Computed values

clean Cu(111), HfCl4 adsorbed on a full inhibitor layer of octylphosphonic acid (bound by OctPO3H2 → PC8H18O3* + ½ H2; 5.4 per nm²), surface cell area 1.48 nm² by r²SCAN+rVV10 → minimum interatomic distance between Hf of the adsorbed molecule and H of the inhibitor layer 2.82 Å, vertical distance of the precursor's Hf above the undisturbed layer's highest heavy atom 3.2 Å, adsorbate net charge from Bader analysis 0.00 e